First-principles data

La₂TiO₅ in P2₁/c; HSE06; magnetic moment per atom 0.00 μB per atom
Sc₂MoAl₃ in R-3m; r2SCAN; bulk modulus K 113 GPa
Ca₂Pd₂Sb (0 1 0) in Fdd2; RPA, on RPBE's structures; RPA adsorption energy of H -0.47 eV; ΔE_ads of CO at the RPA level -0.95 eV; atomic hydrogen adsorption energy minus CO adsorption energy within the random-phase approximation (RPA) 0.48 eV
Nd₂Ti₃O₉ in P-3c1; r2SCAN; V/N 12.2 Å^3/atom